Calculated properties

orthorhombic Cu2GeSe3, Ga at the Ge position, 1 in every 5 substituted
functional: v2-sregTM
density of states within about 0.4 eV of the Fermi level: 0.251 states/eV per atom

Zr2FePd9 [P4/mmm, #123]
functional: r2SCAN meta-GGA
density of states within about 0.4 eV of the Fermi level: 0.348 states/eV per atom
spin polarisation near the Fermi level: -24.64 %
largest spin moment on one atom: 3.699 μB